First-principles data

Formula, Symmetry, System, Theory, Result
ZnAg2La, R-3m, constrained to the SrAg2Zn lattice, DFT-r2SCAN, "electronic density of states near the Fermi level (within about 0.2 eV) 0.876 states/eV per atom; Fermi velocity averaged over the Fermi surface 4.178 10⁵ m/s; direction-averaged Drude plasma frequency 4.880 eV; ω_p (basal plane) 5.496 eV; bare c-axis plasma frequency ω_p,c 3.319 eV; product of resistivity and electron mean free path, averaged over directions 11.62 10⁻¹⁶ Ω m²"
Mg3Cu2ZnO6, Pm, -, r2SCAN+rVV10, ΔH_f -1.91 eV/atom
SnIn2CaO6, R3, -, DFT-PBEsol, calculated band gap 1.75 eV
Al2PtRh, Cmmm, -, vdW-DF-cx, electronic density of states near the Fermi level (within about 0.2 eV) 0.307 states/eV per atom; Fermi velocity averaged over the Fermi surface 7.511 10⁵ m/s
WTaGe2Si2, C2/m, -, DFT-r2SCAN, unit cell dimension a 8.780 angstrom; cell parameter along the b axis 3.299 angstrom; c-axis lattice parameter 6.591 angstrom; density 10.63 g/cm^3; avg. NN distance r_NN 2.681 angstrom; conventional-cell β 112.1 °
Sn2HfS4Se2, P-3m1, -, BEEF-vdW, softest optical mode frequency at q = 0 (negative if unstable) 14.34 cm^-1
Nb2Mo3, R-3m, at 6 GPa, TM, cell volume per atom 16.0 A^3/atom
CuAg2Pt3, P-3m1, uniaxial [11-20] strain of +1%, DFT-r2SCAN, cell volume per atom 15.3 A^3/atom